When As<sub>2</sub>FeK<sub>3</sub>O<sub>6</sub> (#164) is calculated with r2SCAN+U, the electron DOS mass m<sub>de</sub> is 7.1 m_0, the effective density of states in the conduction band at 300 K is 4.7e+20 cm⁻³, the CB1–CB2 separation within the CBM spin channel is 0.01 eV, the valence-band hole effective mass is 1.4 m_0, the valence-band density-of-states effective mass is 1.4 m_0 and the VB effective density of states at 300 K is 4.1e+19 cm⁻³.
We ran r2SCAN meta-GGA on Ba<sub>4</sub>Cu<sub>2</sub>O<sub>9</sub>Sc<sub>2</sub> (#69) and found that its electron DOS mass m<sub>de</sub> is 12 m_0, its effective density of states in the conduction band at 300 K is 1e+21 cm⁻³, its CB1–CB2 separation within the CBM spin channel is 0.00 eV, its valence-band hole effective mass is 2.6 m_0, its valence-band density-of-states effective mass is 3.7 m_0 and its VB effective density of states at 300 K is 1.8e+20 cm⁻³.
We ran r2SCAN+rVV10 on Cs4PCl (R-3m) and found that its electron DOS mass m<sub>de</sub> is 0.26 m_0, its effective density of states in the conduction band at 300 K is 3.4e+18 cm⁻³, its gap to the next-higher conduction band is 1.10 eV, its valence-band hole effective mass is 2.9 m_0, its valence-band density-of-states effective mass is 7.8 m_0 and its VB effective density of states at 300 K is 5.4e+20 cm⁻³.
When Li<sub>4</sub>P<sub>2</sub>Sr (#166) is calculated with r2SCAN meta-GGA, the electron DOS mass m<sub>de</sub> is 1.3 m_0, the effective density of states in the conduction band at 300 K is 3.6e+19 cm⁻³, the gap to the next-higher conduction band is 1.20 eV, the valence-band hole effective mass is 0.64 m_0, the valence-band density-of-states effective mass is 1.3 m_0 and the VB effective density of states at 300 K is 3.9e+19 cm⁻³.
When Cl<sub>6</sub>KPuY (#163) is calculated with r2SCAN+rVV10, the electron DOS mass m<sub>de</sub> is 4.1 m_0, the effective density of states in the conduction band at 300 K is 2.1e+20 cm⁻³, the CB1–CB2 separation within the CBM spin channel is 0.00 eV, the E<sub>CBM</sub>(opposite spin) − E<sub>CBM</sub> is 0.16 eV, the valence-band density-of-states effective mass is 26 m_0 and the VB effective density of states at 300 K is 3.2e+21 cm⁻³.
We ran r2SCAN+rVV10 on Cl<sub>7</sub>In<sub>3</sub>O (#156) and found that its electron DOS mass m<sub>de</sub> is 0.40 m_0, its effective density of states in the conduction band at 300 K is 6.3e+18 cm⁻³, its gap to the next-higher conduction band is 1.17 eV, its valence-band hole effective mass is 8.7 m_0, its valence-band density-of-states effective mass is 21 m_0 and its VB effective density of states at 300 K is 2.4e+21 cm⁻³.
When BaBiCaLaO<sub>6</sub> (#134) is calculated with r2SCAN meta-GGA, the electron DOS mass m<sub>de</sub> is 0.94 m_0, the effective density of states in the conduction band at 300 K is 2.3e+19 cm⁻³, the gap to the next-higher conduction band is 0.00 eV, the valence-band hole effective mass is 3.5 m_0, the valence-band density-of-states effective mass is 6.5 m_0 and the VB effective density of states at 300 K is 4.1e+20 cm⁻³.
When MgO<sub>3</sub>Pt (#63) is calculated with r2SCAN meta-GGA, the electron DOS mass m<sub>de</sub> is 4.3 m_0, the effective density of states in the conduction band at 300 K is 2.3e+20 cm⁻³, the gap to the next-higher conduction band is 0.00 eV, the valence-band hole effective mass is 2.6 m_0, the valence-band density-of-states effective mass is 5.3 m_0 and the VB effective density of states at 300 K is 3.1e+20 cm⁻³.
We ran r2SCAN+rVV10 on O<sub>4</sub>Se<sub>3</sub>Tc (#6) and found that its electron DOS mass m<sub>de</sub> is 2.3 m_0, its effective density of states in the conduction band at 300 K is 8.6e+19 cm⁻³, its gap to the next-higher conduction band is 2.25 eV, its valence-band hole effective mass is 1.4 m_0, its valence-band density-of-states effective mass is 2.4 m_0 and its VB effective density of states at 300 K is 9.2e+19 cm⁻³.
We ran r2SCAN meta-GGA on MnS<sub>7</sub>Y<sub>4</sub> (#8) and found that its electron DOS mass m<sub>de</sub> is 0.79 m_0, its effective density of states in the conduction band at 300 K is 1.8e+19 cm⁻³, its CB1–CB2 separation within the CBM spin channel is 0.45 eV, its valence-band hole effective mass is 2.8 m_0, its valence-band density-of-states effective mass is 4.5 m_0 and its VB effective density of states at 300 K is 2.4e+20 cm⁻³.
We ran r2SCAN meta-GGA on glaserite-type rubidium lutetium double phosphate and found that its electron DOS mass m<sub>de</sub> is 0.46 m_0, its effective density of states in the conduction band at 300 K is 7.7e+18 cm⁻³, its gap to the next-higher conduction band is 0.77 eV, its valence-band hole effective mass is 5.4 m_0, its valence-band density-of-states effective mass is 10 m_0 and its VB effective density of states at 300 K is 8e+20 cm⁻³.
When RbLiTeO3·2H2O (P1) is calculated with r2SCAN meta-GGA, the electron DOS mass m<sub>de</sub> is 1.2 m_0, the effective density of states in the conduction band at 300 K is 3.4e+19 cm⁻³, the gap to the next-higher conduction band is 0.29 eV, the valence-band hole effective mass is 4.1 m_0, the valence-band density-of-states effective mass is 9.8 m_0 and the VB effective density of states at 300 K is 7.7e+20 cm⁻³.